Computed values

Calculations on Ta6C3N (space group R3, #146) with r²SCAN yield a mean density of states in a window of roughly ±0.4 eV centred on EF of 0.371 states/eV per atom.
With PBEsol, we obtain for La3GeS2 (space group P-3m1, #164) a mean density of states in a window of roughly ±0.4 eV centred on EF of 0.569 states/eV per atom.
With r²SCAN, we obtain for a neutral vacant calcium site in ordered Ba0.5Ca0.5CuSi (space group P-3m1, #164) (24-atom cell) (remark: doubtful: the average over energy may be far from the value at the Fermi level itself, and can even change the other way) a mean density of states in a window of roughly ±0.4 eV centred on EF of 0.620 states/eV per atom.
With optB88-vdW, we obtain for Ca5Ir3O12 (space group P-62m, #189) a mean density of states in a window of roughly ±0.4 eV centred on EF of 0.542 states/eV per atom.